Simulation summary

Formula & Space group & Case & Functional & Remark & Result \\
\hline
AuAg2 & C2/m & -2.25% biaxial strain in the (001) plane, other dimensions held & r2SCAN & - & electronic density of states near the Fermi level (within about 0.2 eV) 0.241 states/eV per atom; elastic strain energy 15.41 meV atom⁻¹; direction-averaged in-plane stress σip (positive for tension) -6.784 GPa \\
2H-VTe2 & P63/mmc & - & LDA (VWN) & - & electronic density of states near the Fermi level (within about 0.2 eV) 0.648 states/eV per atom; spin polarisation near the Fermi level -44.68 %; highest spin moment of any atom 0.792 μ_B \\
HfZrW4 & F-43m & - & TPSS & - & electronic density of states near the Fermi level (within about 0.2 eV) 0.426 states/eV per atom \\
Mn3Al2Hf & P4/mmm, no. 123 & under +3.6% shear between [100] and [001] & r2SCAN & - & electronic density of states near the Fermi level (within about 0.2 eV) 0.624 states/eV per atom; spin polarisation near the Fermi level -32.08 %; highest spin moment of any atom 3.455 μ_B; elastic strain energy 6.817 meV atom⁻¹; shear stress σs 3.936 GPa \\
CoZr5 & P4/mmm, no. 123 & - & rMS-RPBEl & - & electronic density of states near the Fermi level (within about 0.2 eV) 1.124 states/eV per atom \\
Co4NiNb & F-43m, no. 216 & - & TM & - & electronic density of states near the Fermi level (within about 0.2 eV) 1.471 states/eV per atom; spin polarisation near the Fermi level -66.67 %; highest spin moment of any atom 1.346 μ_B \\
NiIrBa2O6 & Fm-3m, no. 225 & - & PBEsol+U & - & electronic density of states near the Fermi level (within about 0.2 eV) 0.322 states/eV per atom; spin polarisation near the Fermi level 43.72 %; highest spin moment of any atom 1.831 μ_B \\
Ru3Ir & Pmm2 & - & LDA & - & electronic density of states near the Fermi level (within about 0.2 eV) 0.774 states/eV per atom; average electron speed at the Fermi level 6.056 10⁵ m/s \\
HfZrPtTe6 & P3m1 & - & r²SCAN+D3(BJ) & - & electronic density of states near the Fermi level (within about 0.2 eV) 0.232 states/eV per atom \\
Lu5N4 & R-3m & - & r²SCAN+D3(BJ)-ATM & - & electronic density of states near the Fermi level (within about 0.2 eV) 0.320 states/eV per atom \\
NbTiCN & P-3m1, no. 164 & constrained to the TiMoCN lattice & r2SCAN & - & electronic density of states near the Fermi level (within about 0.2 eV) 0.369 states/eV per atom \\
W2RuNi & Pmm2 & - & AM05 & doubtful: the average over energy may be far from the value at the Fermi level itself, and can even change the other way & electronic density of states near the Fermi level (within about 0.2 eV) 0.890 states/eV per atom \\
InIr2Y2 & Immm, no. 71 & biaxially strained by -1.5% in the (100) plane & HSE06 & - & electronic density of states near the Fermi level (within about 0.2 eV) 0.460 states/eV per atom; elastic strain energy 5.173 meV atom⁻¹; direction-averaged in-plane stress σip (positive for tension) -2.701 GPa \\
BaSr2Y & P4/mmm & - & rMS-RPBEl & - & electronic density of states near the Fermi level (within about 0.2 eV) 1.315 states/eV per atom; average electron speed at the Fermi level 1.809 10⁵ m/s \\
InZnRuZr & F-43m, no. 216 & constrained to the ZrCoZnIn lattice & r2SCAN & - & electronic density of states near the Fermi level (within about 0.2 eV) 0.765 states/eV per atom; average electron speed at the Fermi level 3.398 10⁵ m/s; isotropically averaged Drude plasma energy 4.239 eV; product of resistivity and electron mean free path, averaged over directions 11.04 10⁻¹⁶ Ω m² \\
Sr2Cu & Pnnm & - & WC & - & electronic density of states near the Fermi level (within about 0.2 eV) 0.663 states/eV per atom \\
Al2NiTi & Cmcm, no. 63 & - & HSE06 & - & electronic density of states near the Fermi level (within about 0.2 eV) 0.344 states/eV per atom \\
Hf3TaN & Pm-3m & - & AM05 & - & electronic density of states near the Fermi level (within about 0.2 eV) 0.577 states/eV per atom \\
Sn2Mg2Sr & I4/mmm, no. 139 & - & r²SCAN-L & - & electronic density of states near the Fermi level (within about 0.2 eV) 0.311 states/eV per atom \\
nickel monosilicide & P63/mmc, no. 194 & - & BEEF-vdW & - & electronic density of states near the Fermi level (within about 0.2 eV) 0.453 states/eV per atom; average electron speed at the Fermi level 6.970 10⁵ m/s \\
Ga3InP2Sb2 & Pm, no. 6 & - & vdW-DF3-opt2 & - & electronic density of states near the Fermi level (within about 0.2 eV) 0.044 states/eV per atom \\
InAg2Ti & F-43m, no. 216 & - & SCAN & - & electronic density of states near the Fermi level (within about 0.2 eV) 0.581 states/eV per atom; average electron speed at the Fermi level 3.364 10⁵ m/s \\
Mo6N & P-31m, no. 162 & - & optB88-vdW & - & electronic density of states near the Fermi level (within about 0.2 eV) 0.903 states/eV per atom \\
Ag3AuY2 & P4mm, no. 99 & - & r²SCAN+rVV10 & - & electronic density of states near the Fermi level (within about 0.2 eV) 0.364 states/eV per atom \\
Cu3MoTi4 & P4mm, no. 99 & - & revTPSS & - & electronic density of states near the Fermi level (within about 0.2 eV) 0.847 states/eV per atom \\
RuTa2 & P4/mmm, no. 123 & - & GAM & - & electronic density of states near the Fermi level (within about 0.2 eV) 0.860 states/eV per atom \\
GaHfCo2 & P4/mmm, no. 123 & +3% equibiaxial strain in (001), other strain components zero & HSE06 & - & electronic density of states near the Fermi level (within about 0.2 eV) 0.390 states/eV per atom; average electron speed at the Fermi level 4.453 10⁵ m/s; elastic strain energy 29.76 meV atom⁻¹; direction-averaged in-plane stress σip (positive for tension) 11.09 GPa \\
TiPSe & Immm, no. 71 & - & MS0 & - & electronic density of states near the Fermi level (within about 0.2 eV) 0.159 states/eV per atom \\
IrFrF6 & R-3, no. 148 & - & rev-vdW-DF2 & - & electronic density of states near the Fermi level (within about 0.2 eV) 0.950 states/eV per atom; spin polarisation near the Fermi level -100 %; highest spin moment of any atom 1.237 μ_B \\
Pd2YAl & P4/mmm, no. 123 & constrained to the MgYPd2 lattice & PBEsol & - & electronic density of states near the Fermi level (within about 0.2 eV) 0.489 states/eV per atom; average electron speed at the Fermi level 6.282 10⁵ m/s; isotropically averaged Drude plasma energy 5.792 eV; intraband plasma frequency ωp (E ∥ ab) 5.927 eV; Drude plasma energy ħω_p along the c axis 5.510 eV; product of resistivity and electron mean free path, averaged over directions 10.07 10⁻¹⁶ Ω m² \\
Al2TaTi & Cmmm, no. 65 & - & LDA & - & electronic density of states near the Fermi level (within about 0.2 eV) 0.636 states/eV per atom; average electron speed at the Fermi level 4.160 10⁵ m/s \\
CoPtSi & F-43m, no. 216 & constrained to the PtPdSi lattice & SCAN & - & electronic density of states near the Fermi level (within about 0.2 eV) 0.655 states/eV per atom; average electron speed at the Fermi level 5.263 10⁵ m/s; spin polarisation near the Fermi level -32.18 %; highest spin moment of any atom 1.228 μ_B \\